Simulation summary

gaseous TiF4(SMe2)⁺, doublet, in loosely held pieces, cation of: (dimethyl sulfide)tetrafluorotitanium; ωB97X-D3(BJ); minimum Ti-F distance: 1.730 Å; r(Ti-S): 4.538 Å
gaseous TiF4(PH3), name: tetrafluoro(phosphine)titanium; ωB97X-D3(BJ); shortest Ti–F bond length (central atom to ligand): 1.753 Å; max. central atom-ligand distance d(Ti-F): 1.764 Å; r(Ti-P): 2.809 Å; minimum F-Ti-F angle: 100 °; maximum F-Ti-F angle: 117 °; narrowest F–Ti–P angle: 80 °